Calculated properties

hybrid DFT (HSE06) run on La2OSe2 (space group P21/c, No. 14), element: H finished: mean binding energy of H in the voids = -0.52 eV, swelling on filling with H = 3.5 %, theoretical band gap once filled with H = 2.94 eV
DFT (r2SCAN) run on Hf4N4Zr (space group I4/m, No. 87), element: H finished: mean binding energy of H in the voids = 0.43 eV, swelling on filling with H = -0.3 %, H atoms taken up per formula unit = 1
DFT (r2SCAN) run on PdPt7 (space group Fm-3m), element: H finished: mean binding energy of H in the voids = -0.21 eV, swelling on filling with H = 19.7 %, H atoms taken up per formula unit = 6
HSE06+D3 run on Li2Se3Sn (space group Cc, No. 9), element: H finished: mean binding energy of H in the voids = -0.65 eV, swelling on filling with H = 6.3 %, theoretical band gap once filled with H = 2.03 eV
r²SCAN+rVV10 run on CGaY3 (space group Pm-3m, No. 221), element: H finished: mean binding energy of H in the voids = 0.33 eV, swelling on filling with H = -0.3 %, H atoms taken up per formula unit = 1
DFT (r2SCAN) run on WC-type niobium(III) nitride, element: H finished: mean binding energy of H in the voids = -1.26 eV, swelling on filling with H = 16.2 %, H atoms taken up per formula unit = 1